With DFT-r2SCAN, we obtain for a neutral Se vacancy (site 1 of 3) in La8P3Se5 (R-3m) (32-atom cell) an average outward breathing displacement of the defect's nearest neighbours of -0.017 angstrom and a largest displacement magnitude among host-lattice atoms of 0.049 angstrom. Calculations on Cd4S2Se3Zn (#5) with PBEsol+D3(BJ) (remark: doubtful: it includes the strain energy of another functional's geometry) yield a mixing enthalpy with respect to I-4 Cd4ZnS5 and I-4 Cd4ZnSe5 of 1.269 meV per atom. Calculations on Ag2Al2Se3Te (#5) with PET-OMat-S (machine-learned potential) yield a shear modulus (VRH average) of 17.53 GPa, a Hill Young's modulus E_H of 46.94 GPa and a Poisson's ratio (Hill) of 0.339. Calculations on CrNb2V (#65) with DFT-HSE06 yield a volume per atom of 15.0 Å³/atom.